Calculated properties

| compound | symmetry | system | theory | remark | result |
|---|---|---|---|---|---|
| polar orthorhombic (Pca21) ZrO2 with Y on 6.25% of the cation sites and Mo on 3.12% of the cation sites | - | zero external stress, single Zr29Y2MoO64 SQS cell, concerted ferroelectric switching by O migration across the cation layers via Pbcm | HSE06 on r2SCAN+rVV10 geometries | - | computed energy band gap (at the transition state) 3.2 eV |
| 1T-hafnium disulphide | - | molybdenum replacing hafnium | DD-RSH-CAM | less sure for a partly filled d or f shell | (+1/0) level relative to the valence band maximum 0.29 eV; (+1/0) level's depth below the conduction band minimum 1.78 eV |
| amorphous InGaZnO_x (In/Ga/Zn molar ratio 1/4/1) | - | Ga atom (bonded to 4 O; 3.00 Å from the defect) at an O vacancy (charge 0; the missing O was bonded to 3 Ga; nearest metals Ga at 1.2 Å, Ga at 1.7 Å, Ga at 3.0 Å, Zn at 3.1 Å and Ga at 3.5 Å) | DFT (r2SCAN) | such values missed their lab check; a learned potential made the glass | ⁷¹Ga quadrupolar coupling constant C_Q -19.3 MHz; quadrupole asymmetry parameter η 0.86 |
| amorphous InGaZnO_x (In/Ga/Zn molar ratio 1/2/1) | - | O atom (bonded to 1 In, 2 Ga and 1 Zn; 3.22 Å from the defect) at interstitial H (charge -1; as a hydroxyl; nearest metals Ga at 2.4 Å, Ga at 2.4 Å, In at 2.8 Å, Ga at 2.9 Å and Ga at 3.0 Å) | DFT (r2SCAN) | not checked against measurements; a learned potential made the glass; it may ionize in a larger cell; metals trap two of the electrons, and in HSE06 such forms are almost never as stable as charge +1; includes a lasting rearrangement of the glass; without the cell's charged background, about 0.2 eV higher per unit of positive charge; with the core hole its sign may differ | initial-state contribution to the O 1s binding energy shift from the average over O atoms in the defect-free film -0.29 eV; defect-induced initial-state shift in the O 1s binding energy of the same atom -0.02 eV |
| monolayer of WSe2 | - | one impact of a neutral 25 eV Ar atom, incident along the normal, on a line that passes 1.12 Å from Se at the top and 1.16 Å from W 1.7 Å below the top, slab at 0 K, at the moment of the greatest force on the projectile | r2SCAN molecular dynamics | one trajectory, not a mean | force acting on the projectile 27.0 eV/Å; distance from the impinging particle to its closest selenium neighbor 1.74 angstrom; signed depth of the projectile from the uppermost host atom (positive downward) -1.10 angstrom; projectile KE 11.17 eV |
| amorphous InGaZnO_x (In/Ga/Zn molar ratio 3/2/1) | - | O atom (neighbours In at 2.08 Å (which has 5 O), In at 2.12 Å (6 O), In at 2.15 Å (6 O), In at 2.18 Å (6 O)), quenched, defect-free, sample ID 8 | LAK ΔSCF on r2SCAN geometries | not checked against measurements; a learned potential made the glass | core-electron binding energy shift ΔCEBE of O 1s from the O mean in the defect-free film -0.22 eV |
| OH-terminated Si(111) (one OH per top-layer Si) | - | etch step (*Si)3Si(OH) + HCl(g) → (*Si)2SiCl(OH) + *SiH (HCl breaking the Si-Si back bond), 1.15 nm² supercell | r2SCAN+rVV10 | not checked against measurements | ΔE_rxn from isolated reactants to product -0.20 eV; reaction energy ΔE at the best site identified (product minus isolated reactants) -0.42 eV |
| amorphous Nb2O5 | - | reaction Nb-O + HBr → Nb-Br + H-O of one molecule with one Nb-O bond, at one 2.01 Å bond picked as typical, with the attacked Nb bonded to 5 O, and the leaving O to 2 Nb at an angle of 141° to the bond | PBE0-D3(BJ) on r2SCAN+rVV10 geometries | a learned potential made the glass; the molecule splits at another bond first; the attacked bond doesn't fully break | computed supercell band gap at Γ in the product state 4.30 eV |
| bare Cu2O(111) surface | - | C atom (in C4H10Al; bonded to 3 H and C, and to Cu of the surface; one of 2 alike) of reacted AlEt3 (split into C4H10Al (on Cu and O) and C2H5O (with O from the slab, with no bond to the surface)), θ = 0.81 nm⁻² | r2SCAN ΔSCF on r2SCAN+rVV10 geometries | its lab check passed, but had no case like this; another termination may be more stable; the surface is metastable, as it has a lower form; other products may be lower | C 1s core-level binding energy (CLBE, from the surface's pre-adsorption vacuum level, aligned to one measured peak) 290.29 eV |
| interstitial N2 in amorphous Ga-Zn-O (Ga:Zn = 1:2) | - | mean over sites beside voids | HSE06 + transition-state theory with r2SCAN prefactors | a learned potential made the glass; not checked against measurements; a lower hop is often missed; one hop doesn't show how mobile it is | common logarithm of the N2 jump rate over the lowest barrier, per second, 100 °C, charge state 0 -9.9; common logarithm of the N2 jump rate over the lowest barrier, per second, 250 °C, charge state 0 -3.7; common logarithm of the N2 jump rate over the lowest barrier, per second, 400 °C, charge state 0 -0.2 |
| IGZO (InGaZnO4) | P2/m | nitrogen-tungsten pair (N_O–W_In), Ga and Zn ordered in rows, charge +1, spin 1/2, on the In site with 6 O at a mean 2.19 Å and the O site with 1 Ga and 3 In at a mean 2.15 Å, about Cs symmetry, nucleus: Zn with 4 O at 1.96 to 2.02 Å, 3.64 Å from the atom with the most spin, mean of 2 alike | PBEsol on HSE06 geometries | sensitive to the k-mesh | ⁶⁷Zn quadrupolar coupling constant C_Q 5.33 MHz; integrated spin magnetization in the atom's Voronoi volume 0.001 electrons |
| lattice diffusion of Cu in Rh | - | - | DFT (PBEsol) | the same calculation in r2SCAN missed its lab check | E(substitutional Cu) − E(most stable Cu state there) 0.00 eV; energy of the Cu_Rh–V_Rh pair relative to the most stable Cu state there 2.02 eV |
| cubic rocksalt (B1) Zn0.67Mg0.33O doped with lanthanum on 12.5% of the cation sites, charge-balanced by vacancies on 6.25% of the cation sites | - | zero external stress, random alloy modelled by one Zn23Mg16La6O48 SQS | DFT (PBEsol) | the same calculation in r2SCAN+rVV10 missed its lab check | energy relative to the wurtzite phase 52.1 meV per formula unit |
| Bi1 Sb1 Te3 | P2/m | tungsten replacing antimony, ordered phase of the alloy | r2SCAN+rVV10 | - | tungsten Bader net charge at a total defect charge of 0 0.88 e |
| SiH3SiH2SiH2 adsorbed on silicon-terminated CoSi2(111) with a precoverage of 3.4 ethylcyclopentadienyl per nm² | - | 1.49 nm² surface supercell | RPBE//rev-vdW-DF2 | the same calculation in rev-vdW-DF2 missed its lab check on clean surfaces; a pose with a barely broken bond is lower; an adsorbed state may be short-lived; the layer has a lower arrangement that the search missed; the clean surface was searched harder than the layer; the clean surface's cell may differ in width | weakening of adsorption relative to the clean surface (positive if weaker) 1.68 eV |
| hydroxylated α-Al2O3(1-102) substrate with 4.1 × 10¹⁴ terminal and 4.1 × 10¹⁴ bridging OH groups per cm² | - | C atom (in C2H5S; bonded to 3 H and C) of reacted EtSH (split into C2H5S (on Al) and H (on O)), θ = 0.82 nm⁻² | r2SCAN ΔSCF on r2SCAN+rVV10 geometries | not checked against measurements; other products may be lower | binding-energy shift of the C 1s photoelectron peak relative to C attached to 3 H and one C in gaseous ethanethiol -1.10 eV; initial-state part of the C 1s shift (relative to C bonded to 3 H and C in gaseous EtSH) -0.10 eV; final-state (screening) part of the C 1s shift (relative to C bonded to 3 H and C in gaseous EtSH) -1.00 eV |